Simulation summary

A (100)-oriented surface of cubic Sb3TeSe3 [I-43m, no. 217] was studied in r2SCAN+rVV10, where its surface energy equals 0.27 J/m2.